DFT results

first transition state in the aqueous cleavage of the Si-Si bond of Si(OH)-Si at a corner of a ten-atom cage cut from silicon and capped with H, as on a (111) face (a cluster model of silicon) by OH⁻ with N(CH3)4⁺, 3 further explicit waters, etchant at 1 mol/L, its parts already together, direct path with no adduct; at this point: Si-O forms, Si-Si breaks and H transfer by B3LYP-D4/C-PCM → Si–Si_LG distance (LG: leaving group) 2.447 Å, abs(ν_imag) 511 cm^-1, silicon–oxygen separation along the forming bond 2.175 Å, angle between the forming bond and the leaving-group bond 177 °
second intermediate in the aqueous cleavage of the Si-Si bond of SiH2(OH)-SiH3 (a cluster model of silicon) by water (helped by NH3), 3 further explicit waters, etchant at 1 mol/L, associative path; at this point: with the bond broken and a new group on the center by B3LYP-D4/C-PCM → Si–Si_LG distance (LG: leaving group) 4.172 Å
the second transition state in the aqueous oxidation of the Si-Si bond of Si(OH)-Si at a corner of a ten-atom cage cut from silicon and capped with H, as on a (111) face (a cluster model of silicon) by H2SO5, 3 further explicit waters, etchant at 1 mol/L, its parts already together, multistep oxidation; at this point: Si-O forms, Si-Si breaks, O-O breaks and 2 H transfers by B3LYP-D4/C-PCM → Si–Si_LG distance (LG: leaving group) 2.419 Å, abs(ν_imag) 417 cm^-1
TS2 of ClO⁻-mediated oxidation of the Si-Si bond in the Si(SiH3)2F-SiH3 cluster (silicon model) in aqueous solution, 3 further explicit waters, etchant at 1 mol/L, multistep oxidation; at this point: Si-O forms, Si-Si breaks and O-Cl breaks by B3LYP-D4/C-PCM → Si–Si_LG distance (LG: leaving group) 2.442 Å, abs(ν_imag) 372 cm^-1